First-principles data

NEVPT2 gives MgWO4 (No. 65) a Ni²⁺ ³T_2 absorption band energy of 0.95 eV, a Ni²⁺ ³T_1(F) absorption band energy of 1.66 eV and a ligand-field excitation energy to the ³T_1(P) state of nickel(II) of 3.30 eV.
NEVPT2 predicts that monticellite (CaMgSiO4) (No. 62) has a Ni²⁺ ³T_2 absorption band energy of 0.982 eV, a Ni²⁺ ³T_1(F) absorption band energy of 1.69 eV and a ligand-field excitation energy to the ³T_1(P) state of nickel(II) of 3.30 eV.
NEVPT2 gives ordered Mg0.75Zn0.25O (No. 221) a Ni²⁺ ³T_2 absorption band energy of 1.159 eV, a Ni²⁺ ³T_1(F) absorption band energy of 1.96 eV and a ligand-field excitation energy to the ³T_1(P) state of nickel(II) of 3.50 eV.
NEVPT2 predicts that Mg6GeO8 (Fm-3m) has a Ni²⁺ ³T_2 absorption band energy of 1.108 eV, a Ni²⁺ ³T_1(F) absorption band energy of 1.89 eV and a ligand-field excitation energy to the ³T_1(P) state of nickel(II) of 3.45 eV.